Simulation summary

According to DFT-r2SCAN, Sn2In3IrScY2 (Amm2, no. 38) has a ΔH_f of -0.72 eV per atom. According to PET-OMat-S (machine-learned potential), PtFe2CoNi (P4mm) has a C44 of 103.4 GPa, a ν_H of 0.349, a polycrystalline longitudinal sound velocity of 4.812 km/s, a polycrystalline shear wave velocity of 2.320 km/s and a Debye characteristic temperature from elastic data of 336.2 K. According to PBEsol+DMFT, Ni7Fe6Pt (P4/mmm, no. 123) has a largest long-lived d-shell local moment in the paramagnetic state of 2.247 μ_B and a largest instantaneous d-shell magnetic moment of 2.601 μ_B. According to DFT-PBEsol, SnGeO4 (I41/amd, no. 141) has an average volume per atom of 11.5 Å3/atom. At the DFT-r2SCAN level, Al3In4AgBa2 (P-4m2, no. 115) shows an average volume per atom of 26.7 Å3/atom. At the SG4 level, Ni8MoV (Pmmm, no. 47) shows a DOS within ~0.2 eV of E_F of 1.470 states/eV per atom. According to DFT-PBEsol, Ir6WMoGe8 (R3, no. 146) has a DOS within ~0.4 eV of E_F of 0.501 states/eV per atom. According to DFT-PBEsol, WSrO4 (P2/c, no. 13) (-1.5% uniaxial strain along [001]) has a length of lattice vector a of 5.433 Å, a b-axis length of 5.841 Å, a c of 5.250 Å, a density of 6.711 g/cm^3, an average distance from each atom to its closest neighbor of 1.943 Å and a shortest O nearest-neighbour distance of 1.793 Å. Experimentally, unstrained WSrO4 (scheelite, I41/a) has a density of 6.354 g/cm³. According to DFT-HSE06, Ir3Fe (I4/mmm, no. 139) has a magnetic moment of 0.97 μ_B/atom. At the DFT-HSE06 level, Zn3NaRbO4 (Cm, no. 8) shows a computed minimum direct energy gap of 2.900 eV. At the EAM (force field) level, Pt7Pd (Fm-3m) shows a shear modulus (VRH average) of 63.39 GPa, a Hill-averaged Young's modulus of 177.0 GPa, a C11 of 345.1 GPa, a C12 of 254.5 GPa, a C44 of 79.38 GPa and a ν_H of 0.396. At the rVV10 level, CsRbPtH4 (I-4m2) (+2% uniaxial strain along [100], other dimensions held) shows a computed band gap of 2.17 eV. According to DFT-PBEsol, Hg5S3SeTe (R3m, no. 160) (on the lattice of Pb5S3SeTe) has a computed band gap of 0.00 eV. At the DFT (LDA) level, Al5Co2Mn (I4/mmm, no. 139) shows a magnetic moment of 0.23 μ_B/atom. At the DFT-HSE06 level, SnTi3C (Pm-3m, no. 221) shows a computed band gap of 0.00 eV. At the DFT-HSE06 level, NbMoCo8Al2 (P3m1) shows a magnetic moment of 1.39 μ_B/atom.